HISS predicts that AsF4K (C2) (+0.75% isotropic strain within the (001) plane) has a computed direct band gap of 7.162 eV.